First-principles data

DFT-r2SCAN gives ordered Rb2Li2CuGaSe2.5S1.5 (space group C2, #5) a shear modulus of 16 GPa and a Young's modulus of 40 GPa.

DFT-r2SCAN gives Cs2Mg2PtTiSb2O12 (space group P2, #3) a shear modulus of 32 GPa and a Young's modulus of 84 GPa.

r²SCAN+rVV10 predicts that HgSbTeF7 (space group P-1, #2) has a shear modulus of 8 GPa and a Young's modulus of 20 GPa.

r²SCAN+rVV10 predicts that Tl3NbS4 (space group Pnma, #62) has a shear modulus of 7 GPa and a Young's modulus of 19 GPa.

DFT-r2SCAN predicts that Cu2Ta2W2O11Te2 (space group I4/mmm) has a shear modulus of 34 GPa and a Young's modulus of 88 GPa.

When As4O6 (amorphous) is measured, the shear modulus is 4.5 GPa and the Young's modulus is 11.9 GPa. r²SCAN+rVV10 gives arsenolite (arsenious oxide) a shear modulus of 11 GPa and a Young's modulus of 27 GPa.

DFT-r2SCAN predicts that CrIr3 (space group Pm-3m) has a shear modulus of 219 GPa and a Young's modulus of 533 GPa.

r²SCAN+U+rVV10 predicts that CuVMoO6 (space group P-1, #2) has a shear modulus of 43 GPa and a Young's modulus of 113 GPa.